DFT results

1. clean Ag(111) single-crystal surface, ordered monolayer of the phosphonic acid C10H6F17O3P (R-PO(OH)2 → RPO3H* + ½ H2, R = 1H,1H,2H,2H-perfluorodecyl): rev-vdW-DF2 (remark: this kind of calculation missed its lab check) packing density with the lowest energy per molecule among 2.32, 2.78 and 3.47 3.47 molecules/nm²
2. hydroxylated α-Al2O3(0001), with 15.3 bridging OH per nm², ordered monolayer of the aminosilane C15H35NSi (O-H* + R-SiMe2(NMe2) → O-SiMe2R* + HNMe2, R = undecyl): BEEF-vdW on rev-vdW-DF2 geometries (remark: this kind of calculation missed its lab check) packing density with the lowest energy per molecule among 2.04, 2.56 and 3.41 2.56 molecules/nm²